RbAuC2 (P4/mmm) (-1.5% uniaxial strain along [001]) was studied in DFT-r2SCAN, where its energy relative to the unstrained cell equals 7.563 meV/atom and its uniaxial stress, positive in tension equals -6.334 GPa.

Within vdW-DF-cx, LuYO4 (Cm) (remark: doubtful: it includes the strain energy of another functional's geometry) is found to have a formation energy of -3.20 eV per atom.

W2CSe2 (R-3m) was studied in HSE06+D3(BJ), where its volume equals 15.8 Å³ per atom.

Within HISS, FeCo2NiB2 (Fmm2) is found to have a volume of 9.0 Å³ per atom.

SrClBr (P21/m) was studied in SevenNet-l3i5 (machine-learned potential), where its volume equals 34.2 Å³ per atom.

Within DFT-r2SCAN, VZrTaO6 (P42nm) is found to have a net magnetic moment of 0.22 μB per atom.

SrScIr4 (F-43m) (on the lattice of SrYIr4) was studied in r²SCAN-L, where its density of states within about 0.2 eV of the Fermi level equals 0.925 states/eV per atom.

Within HSE03, La2Ta3NbRu6 (I4mm) is found to have a density of states within about 0.4 eV of the Fermi level of 0.468 states/eV per atom.

Within BLYP, K2ScH5 (P4/mmm) is found to have a calculated smallest direct gap of 2.356 eV.

Within DFT-PBEsol, Sr2RuInO6 (Fm-3m) (on the lattice of Sr2RuAlO6) (remark: without LO-TO splitting) is found to have a highest zone-center phonon frequency of 1018 cm⁻¹.

GaAl4N2P3 (I-4m2) (-3.6% biaxial strain in the (001) plane) was studied in DFT-r2SCAN (remark: without LO-TO splitting), where its highest zone-center phonon frequency equals 653 cm⁻¹.

Within DFT-HSE06, NbPt2Ni (I-4m2) is found to have a density of states within about 0.2 eV of the Fermi level of 0.333 states/eV per atom and a mean Fermi velocity of 5.715 10⁵ m/s.